First-principles data

crystal & space group & system & theory & remark & result \\
\hline
ZrHfO$_4$ & Pc, monoclinic & (N$_{O}$ + Sc$_{Hf}$) complex, polar orthorhombic phase, Hf and Zr in alternate (001) planes, charge +3, spin 1/2, on the O site with 2 Hf and 1 Zr at a mean 2.11 Å, about C1 symmetry, nucleus: N with 2 O at 1.34 to 1.35 Å, 1 Sc at 2.29 Å and 1 Hf at 2.30 Å, part of the defect and with the most spin & DD-PBE0 on HSE06 geometries & - & a$_{iso}$(¹⁴N) 29.9 MHz; ¹⁴N dipolar HFCC A$_{dip}$ (A∥ = A$_{iso}$ + 2A_dip) 34.5 MHz; C$_Q$(¹⁴N) 4.62 MHz; Voronoi spin population of the atom 0.562 electrons \\
BN & F-43m, cubic & (Be$_{B}$ + C$_{N}$) complex, charge -1, spin 1/2, about C3v symmetry, nucleus: N with 3 B at 1.53 Å and 1 Be at 1.63 Å, 2.76 Å from the atom with the most spin, mean of 3 alike & hybrid DFT (HSE06) & - & a$_{iso}$(¹⁴N) 3.81 MHz; ¹⁴N dipolar HFCC A$_{dip}$ (A∥ = A$_{iso}$ + 2A_dip) 1.54 MHz; C$_Q$(¹⁴N) -1.99 MHz; nuclear quadrupole coupling asymmetry η 0.13; Voronoi spin population of the atom 0.022 electrons; N$_s$↑ − N$_s$↓ in the atom's PAW sphere 0.002 electrons \\
wurtzite AlN & - & (Mg$_{Al}$ + V$_{Al}$) complex, charge -1, spin 3/2, about Cs symmetry, nucleus: N with 3 Al at 1.86 to 1.89 Å, 3.49 Å from the atom with the most spin, mean of 2 alike & r2SCAN on HSE06 geometries & in a test radical the isotropic part was over 25% off the all-electron value & a$_{iso}$(¹⁴N) 16.5 MHz; ¹⁴N dipolar HFCC A$_{dip}$ (A∥ = A$_{iso}$ + 2A_dip) 11.3 MHz \\
c-In$_2$O$_3$ & - & (Ga$_{In}$ + N$_{O}$) complex, charge 0, spin 1/2, on the In site with 6 O at a mean 2.19 Å, about C1 symmetry, nucleus: N with 1 Ga at 2.00 Å and 3 In at 2.18 to 2.49 Å, part of the defect and with the most spin & DD-PBE0 on HSE06 geometries & - & a$_{iso}$(¹⁴N) 24.2 MHz; ¹⁴N dipolar HFCC A$_{dip}$ (A∥ = A$_{iso}$ + 2A_dip) 37.0 MHz; C$_Q$(¹⁴N) 4.95 MHz; Voronoi spin population of the atom 0.836 electrons \\
hexagonal GaN & - & (Mn$_{Ga}$ + O$_{N}$) complex, charge +1, spin 2, about Cs symmetry, nucleus: N with 1 Mn at 1.93 Å and 3 Ga at 1.97 to 1.98 Å, 1.93 Å from the atom with the most spin & r2SCAN on HSE06 geometries & in a test radical the isotropic part was over 25% off the all-electron value & a$_{iso}$(¹⁴N) -2.00 MHz; ¹⁴N dipolar HFCC A$_{dip}$ (A∥ = A$_{iso}$ + 2A_dip) -1.43 MHz \\
ZrSiO4 & I41/amd & F on O's site next to N on O's site, charge +1, spin 1/2, about Cs symmetry, nucleus: N with 1 Si at 1.74 Å and 2 Zr at 2.22 to 2.30 Å, part of the defect and with the most spin & r2SCAN on HSE06 geometries & in a test radical the isotropic part was over 25% off the all-electron value & a$_{iso}$(¹⁴N) 48.0 MHz; ¹⁴N dipolar HFCC A$_{dip}$ (A∥ = A$_{iso}$ + 2A_dip) 38.8 MHz \\
baddeleyite (ZrO$_2$) & - & (Mg$_{Zr}$ + N$_{O}$) complex, charge +2, spin 1/2, on the O site with 3 Zr at a mean 2.09 Å, about C1 symmetry, nucleus: N with 2 O at 1.31 to 1.36 Å, 1 Mg at 2.03 Å and 1 Zr at 2.63 Å, part of the defect and with the most spin & r2SCAN on HSE06 geometries & in a test radical the isotropic part was over 25% off the all-electron value & a$_{iso}$(¹⁴N) 40.6 MHz; ¹⁴N dipolar HFCC A$_{dip}$ (A∥ = A$_{iso}$ + 2A_dip) 33.8 MHz \\
beta-Si$_3$N$_4$ & P6$_3$/m, hexagonal & (Al$_{Si}$ + B$_{Si}$) complex, charge -1, spin 1/2, about Cs symmetry, nucleus: N with 1 B at 1.63 Å, 1 Si at 1.78 Å and 1 Al at 1.90 Å, with the most spin & r2SCAN on HSE06 geometries & in a test radical the isotropic part was over 25% off the all-electron value & a$_{iso}$(¹⁴N) 50.7 MHz; ¹⁴N dipolar HFCC A$_{dip}$ (A∥ = A$_{iso}$ + 2A_dip) 36.5 MHz \\
sinoite (Si$_2$N$_2$O) & - & (Al$_{Si}$ + Al$_{Si}$) complex, charge +1, spin 3/2, about C1 symmetry, nucleus: N with 1 Si at 1.74 Å and 2 Al at 1.86 to 1.88 Å, with the most spin & PBEsol on HSE06 geometries & not a gapped ground state in this method & a$_{iso}$(¹⁴N) 5.30 MHz; ¹⁴N dipolar HFCC A$_{dip}$ (A∥ = A$_{iso}$ + 2A_dip) 9.63 MHz; C$_Q$(¹⁴N) 3.91 MHz; Voronoi spin population of the atom 0.692 electrons \\
monoclinic HfO2 & P21/c & Ca on Hf's site next to N on O's site, charge +1, spin 1, on the O site with 3 Hf at a mean 2.08 Å, about C1 symmetry, nucleus: N with 1 O at 1.26 Å, 2 Hf at 2.30 to 2.93 Å and 1 Ca at 2.37 Å, part of the defect and with the most spin & DD-PBE0 on HSE06 geometries & - & a$_{iso}$(¹⁴N) 23.5 MHz; ¹⁴N dipolar HFCC A$_{dip}$ (A∥ = A$_{iso}$ + 2A_dip) -19.0 MHz; C$_Q$(¹⁴N) 2.11 MHz; Voronoi spin population of the atom 1.321 electrons \\
rutile GeO2 & P42/mnm & N on O's site next to N on O's site, charge 0, spin 1, about C2h symmetry, nucleus: N with 3 Ge at 1.91 to 1.94 Å, part of the defect and with the most spin, mean of 2 alike & DD-PBE0 on HSE06 geometries & - & a$_{iso}$(¹⁴N) 16.7 MHz; ¹⁴N dipolar HFCC A$_{dip}$ (A∥ = A$_{iso}$ + 2A_dip) 21.2 MHz; C$_Q$(¹⁴N) 3.90 MHz; Voronoi spin population of the atom 0.898 electrons \\
theta-Al$_2$O$_3$ & C2/m, monoclinic & (N$_{O}$ + N$_{O}$) complex, charge -1, spin 1/2, on the O site with 3 Al at a mean 1.79 Å and the O site with 3 Al at a mean 1.79 Å, about C2h symmetry, nucleus: N with 3 Al at 1.78 to 1.85 Å, part of the defect and with the most spin, mean of 2 alike & r2SCAN on HSE06 geometries & this charge is never the stable one; in a test radical the isotropic part was over 25% off the all-electron value & a$_{iso}$(¹⁴N) 50.9 MHz; ¹⁴N dipolar HFCC A$_{dip}$ (A∥ = A$_{iso}$ + 2A_dip) 23.6 MHz \\